When tin at a coherent Σ3 (111)[1-10] twin boundary in face-centered cubic iridium (substitutional at Ir site, 1.3 solute atoms/nm²) is calculated with PBEsol + SOC + Landauer transport (remark: the same calculation in r2SCAN missed its lab check on pure metals' clean boundaries; may not be converged), the ΔRA relative to the clean boundary is 0.097 fΩ m², the areal resistance is 0.235 fΩ m², the mean electron reflection probability is 29.9 % and the area-normalised Landauer conductance, G/A is 1.272 ×10¹⁵ S/m². When Al at the Σ9 (114)[1-10] symmetric tilt grain boundary in bcc W (substituting for W, 2.35 solute atoms per nm²) is calculated with r²SCAN + Landauer transport (remark: this method missed its lab check on pure metals' clean boundaries; the functionals differ widely on the added resistance; may not be converged), the ΔRA relative to the clean boundary is 0.1 fΩ m², the areal resistance is 1.42 fΩ m², the mean electron reflection probability is 55.3 % and the area-normalised Landauer conductance, G/A is 0.3888 ×10¹⁵ S/m².